Calculated properties

Within r2SCAN meta-GGA, trigonal CGe2Si5 (space group P3m1) is found to have a heat of formation of 0.31 eV per atom.
monoclinic Al2La2Se3S (space group Cm) was studied in r2SCAN meta-GGA, where its heat of formation equals -1.60 eV per atom.
trigonal ZrNb4S9Te (space group P3m1) was studied in PET-OMat-S (machine-learned potential) (remark: doubtful: it includes the strain energy of another functional's geometry), where its heat of formation equals -1.02 eV per atom.
monoclinic ZnAg2SiSTe3 (space group Cm) was studied in DFT (PBEsol), where its heat of formation equals -0.18 eV per atom.
rhombohedral Mg4S2SeTe (space group R3m) was studied in r2SCAN meta-GGA, where its heat of formation equals -1.42 eV per atom.
Within MACE-MPA-0 (machine-learned potential), trigonal MoTa3Si2C2 (space group P3m1) is found to have a heat of formation of -0.45 eV per atom.
Within DFT (PBEsol), orthorhombic BiTaGa2O8 (space group Cmmm) is found to have a heat of formation of -1.85 eV per atom.
tetragonal Ru2CaGe2 (space group I4/mmm) was studied in LAK, where its heat of formation equals -0.55 eV per atom.
rhombohedral KAcSe2 (space group R-3m) was studied in PET-OMat-S (machine-learned potential), where its heat of formation equals -1.81 eV per atom.
Within DFT-LDA, trigonal VSnSe2Te2 (space group P3m1) (remark: doubtful: it includes the strain energy of another functional's geometry) is found to have a heat of formation of -0.21 eV per atom.
Within PET-MAD-S 1.6+D3(BJ) (machine-learned potential), KAgCdSeS (space group P-1) is found to have a heat of formation of -0.82 eV per atom.
Within GAM, monoclinic ZrYBa2O6 (space group C2/m) is found to have a heat of formation of -2.66 eV per atom.